* ScZn2Ge (space group P4/mmm, No. 123), Ge-site Si (Si_Ge), 1 out of 8: DFT-HSE06 substitution energy 0.18 eV